Calculated properties

B2 PuSe by r²SCAN (remark: doubtful; without LO-TO splitting) => top zone-centre optical mode 115 cm-1
ZnCoTi2 [P4/mmm] by HSE06 => mean atomic volume 14.0 A^3/atom